Na2AgSb (Cmcm, no. 63), temperature: 300 by Boltzmann equation in r2SCAN+rVV10 -> average lattice thermal conductivity at 300 K from the Boltzmann transport equation with r2SCAN 1.40 W/(m·K), 300 K lattice thermal conductivity (LTC) in the lowest-κ direction from r2SCAN Boltzmann transport calculations 1.13 W/(m·K), lattice thermal conductivity anisotropy ratio κ_max/κ_min at 300 K (BTE, r2SCAN) 1.66, mean relative phonon linewidth at 300 K (BTE, r2SCAN) 3.79 %, fractional contribution of intermode tunnelling to κ_ph at T = 300 K from the phonon Boltzmann equation in r2SCAN 8.34 %
Cu4S3 (P63/m, no. 176) by r²SCAN -> E_form -0.24 eV atom⁻¹
Ba3Cu4Si2 (Cmmm, no. 65) by r²SCAN -> bulk modulus B_0 46 GPa
VNiPd (Pmmn), neutral Ni vacancy, Ni-rich by r²SCAN -> formation enthalpy 1.91 eV